| formula | space group | functional | result |
|---|---|---|---|
| FeB4 (iron tetraboride) | P6_3/mmc, no. 194 | DFT-r2SCAN | nearest neighbours (B–B) 1.69 Å; nearest neighbours (Fe–B) 2.07 Å |
| Ba2 O6 Pa1 Pu1 | P2_1/c, no. 14 | DFT-r2SCAN | nearest neighbours (Pa–O) 2.18 Å; nearest neighbours (Pu–O) 2.33 Å; nearest neighbours (Ba–O) 2.68 Å |
| FeTiO3 (iron titanium trioxide) | Cmcm, no. 63 | r2SCAN+U | nearest neighbours (Ti–O) 1.72 Å; nearest neighbours (Fe–O) 1.89 Å |
| Au1 Ni1 Pd1 | Cmcm, no. 63 | DFT-r2SCAN | nearest neighbours (Ni–Ni) 2.39 Å; nearest neighbours (Ni–Pd) 2.59 Å; nearest neighbours (Au–Au) 2.76 Å |
| Al1 Ga1 Pt1 Sc1 | C2/m, no. 12 | DFT-r2SCAN | nearest neighbours (Pt–Al) 2.51 Å; nearest neighbours (Pt–Ga) 2.56 Å; nearest neighbours (Sc–Pt) 2.77 Å |
| CeRhH | Cmc21 | DFT-r2SCAN | nearest neighbours (Rh–H) 1.68 Å; nearest neighbours (Ce–H) 2.42 Å |
| Br6 In5 Rb1 | C2/m, no. 12 | r2SCAN+rVV10 | nearest neighbours (In–Br) 3.21 Å; nearest neighbours (Rb–Br) 3.34 Å |
| B7 Ru1 Y3 | Cmcm, no. 63 | DFT-r2SCAN | nearest neighbours (B–B) 1.74 Å; nearest neighbours (Ru–B) 2.32 Å; nearest neighbours (Y–B) 2.64 Å |
| V2NiPt3 | Pmm2 | DFT-r2SCAN | nearest neighbours (V–Pt) 2.55 Å; nearest neighbours (Ni–Pt) 2.58 Å; nearest neighbours (V–Ni) 2.64 Å |
| Cu4 Sc1 Se4 | I-42m, no. 121 | DFT-r2SCAN | nearest neighbours (Cu–Se) 2.41 Å; nearest neighbours (Sc–Se) 2.53 Å |
| Gd1 La1 S2 | R-3m, no. 166 | DFT-r2SCAN | nearest neighbours (Gd–S) 2.80 Å; nearest neighbours (La–S) 2.94 Å |
| F6 K2 Rb1 Y1 | P2_1/c, no. 14 | DFT-r2SCAN | nearest neighbours (Y–F) 2.16 Å; nearest neighbours (K–F) 2.62 Å; nearest neighbours (Rb–F) 2.67 Å |
| Co1 Ir2 Y2 | Immm, no. 71 | DFT-r2SCAN | nearest neighbours (Co–Ir) 2.52 Å; nearest neighbours (Y–Ir) 2.93 Å |
| Ir1 La1 Se3 | Pnma, no. 62 | DFT-r2SCAN | nearest neighbours (Ir–Se) 2.48 Å; nearest neighbours (La–Se) 3.07 Å |
| K2 O12 Pu3 Rh1 | P1, no. 1 | r2SCAN+U | nearest neighbours (Pu–O) 1.90 Å; nearest neighbours (Rh–O) 1.97 Å; nearest neighbours (K–O) 2.68 Å |
| Al1 Mg2 Sc1 | Cmcm, no. 63 | DFT-r2SCAN | nearest neighbours (Sc–Al) 2.96 Å; nearest neighbours (Mg–Mg) 2.98 Å |
| N1 Sb1 Ti2 V1 | Cmcm, no. 63 | DFT-r2SCAN | nearest neighbours (V–N) 2.02 Å; nearest neighbours (Ti–N) 2.09 Å; nearest neighbours (V–Sb) 2.80 Å |
| Ra1 Te2 | I4/mcm, no. 140 | r2SCAN+rVV10 | nearest neighbours (Te–Te) 2.79 Å; nearest neighbours (Ra–Te) 3.67 Å |
| YNiCuSn2 | I-4m2 | DFT-r2SCAN | nearest neighbours (Cu–Sn) 2.51 Å; nearest neighbours (Ni–Sn) 2.51 Å; nearest neighbours (Y–Sn) 3.35 Å |
| RbHSO4 | P21/c | DFT-r2SCAN | nearest neighbours (H–O) 1.00 Å; nearest neighbours (S–O) 1.45 Å; nearest neighbours (Rb–O) 2.91 Å |
| In2 Se3 Si1 | P-1, no. 2 | r2SCAN+rVV10 | nearest neighbours (Si–Se) 2.24 Å; nearest neighbours (In–Se) 2.95 Å |
| Hf1 Ir1 Ti1 | Imma, no. 74 | DFT-r2SCAN | nearest neighbours (Ti–Ir) 2.60 Å; nearest neighbours (Hf–Ir) 2.95 Å |
| Br7 Cd2 Cs2 Rb1 | I4/mmm, no. 139 | r2SCAN+rVV10 | nearest neighbours (Cd–Br) 2.70 Å; nearest neighbours (Cs–Br) 3.58 Å; nearest neighbours (Rb–Br) 3.76 Å |
| Al6 Ba2 Sr3 | P-6m2, no. 187 | DFT-r2SCAN | nearest neighbours (Al–Al) 2.71 Å; nearest neighbours (Sr–Al) 3.42 Å; nearest neighbours (Ba–Al) 3.66 Å |
| Cl6 Cu2 K1 Sr1 | P-1, no. 2 | r2SCAN+rVV10 | nearest neighbours (Cu–Cl) 2.18 Å; nearest neighbours (Sr–Cl) 2.87 Å; nearest neighbours (K–Cl) 3.05 Å |
| Ge1 Sc1 Y1 | I4/mmm, no. 139 | DFT-r2SCAN | nearest neighbours (Sc–Ge) 2.90 Å; nearest neighbours (Y–Ge) 3.03 Å |
| Ga3 Mg6 Sr2 | P-62m, no. 189 | DFT-r2SCAN | nearest neighbours (Mg–Ga) 2.71 Å; nearest neighbours (Sr–Mg) 3.46 Å |
| HfTi4Bi4 | I4/m | DFT-r2SCAN | nearest neighbours (Ti–Bi) 2.88 Å; nearest neighbours (Hf–Ti) 3.06 Å |
| B6 Dy2 Re1 | Pbam, no. 55 | DFT-r2SCAN | nearest neighbours (B–B) 1.73 Å; nearest neighbours (Re–B) 2.36 Å; nearest neighbours (Dy–B) 2.60 Å |
| La6RhGe2 | P-62m | DFT-r2SCAN | nearest neighbours (La–Rh) 2.98 Å; nearest neighbours (La–Ge) 3.17 Å |
| Cs7 F15 Fe4 | P2_1/c, no. 14 | r2SCAN+U | nearest neighbours (Fe–F) 1.96 Å; nearest neighbours (Cs–F) 2.92 Å |
| Pd2Cu7 | P-31m | DFT-r2SCAN | nearest neighbours (Cu–Cu) 2.50 Å; nearest neighbours (Pd–Pd) 2.61 Å |